Computed values

[PBEsol] β-molybdenum disilicide in P6222, uniaxial strain ε = +2.4% along [1-100]: lowest optical phonon at the zone centre (negative if imaginary) = 191.3 cm⁻¹
[optB88-vdW] ScSbSe2Te in R3m: lowest optical phonon at the zone centre (negative if imaginary) = 46.94 cm⁻¹
[PET-OMat-S (machine-learned potential)] Ru3NiSi8 in R-3m: lowest optical phonon at the zone centre (negative if imaginary) = 59.61 cm⁻¹
[PBE] KSnF3 (potassium trifluorostannate(II)) in Pm-3m: lowest optical phonon at the zone centre (negative if imaginary) = -167.9 cm⁻¹
[r2SCAN] L12 Cu3Ag in Pm-3m, under biaxial strain of +2% in the (001) plane, other dimensions fixed: lowest optical phonon at the zone centre (negative if imaginary) = 111.2 cm⁻¹
[PET-MAD-S 1.6 (machine-learned potential)] BaPd2PGe in P4mm: lowest optical phonon at the zone centre (negative if imaginary) = 103.4 cm⁻¹
[PBE+D3(BJ)] trigonal selenium, under biaxial strain of -3.6% in the (0001) plane, other dimensions fixed: lowest optical phonon at the zone centre (negative if imaginary) = 139.5 cm⁻¹
[BLYP] SrBi2TiO6 in R32: lowest optical phonon at the zone centre (negative if imaginary) = -246.5 cm⁻¹
[SevenNet-l3i5 (machine-learned potential)] GaAl3N4 in P-43m: lowest optical phonon at the zone centre (negative if imaginary) = 237.9 cm⁻¹
[PBEsol] InAlO3 in R32: lowest optical phonon at the zone centre (negative if imaginary) = 149.3 cm⁻¹, mean electronic relative permittivity = 4.128, long-wavelength refractive index (mean over directions) = 2.032, birefringence (extraordinary less ordinary index) = -0.077
[MACE-MPA-0 (machine-learned potential)] AlCd2 in I4/mmm: lowest optical phonon at the zone centre (negative if imaginary) = 79.33 cm⁻¹
[MACE-MPA-0 (machine-learned potential)] Na2PdI6 in I4/mmm (remark: doubtful: it relaxed to a cell whose proportions differ from the given one's by over 8%): lowest optical phonon at the zone centre (negative if imaginary) = -57.66 cm⁻¹